First-principles data

| formula | symmetry | functional | result |
|---|---|---|---|
| Ni3NbZrSi | R3m, No. 160 | r²SCAN | highest magnetic moment on any atom 0.67 Bohr magnetons; spontaneous magnetization 0.33 T; spin polarization ratio at the Fermi energy (absolute value) 34 %; ferromagnetic stabilization energy relative to the lowest competing magnetic order 21 meV per magnetic atom |
| AlLiTe2 | R3, No. 146 | r2SCAN+rVV10 | formation energy from the elements -0.69 eV atom⁻¹ |
| La2SiO4Te | Pbcm | r²SCAN | volume per atom 16.9 Å³/atom |
| In2TlF7 | Immm, No. 71 | r2SCAN+rVV10 | volume per atom 15.0 Å³/atom |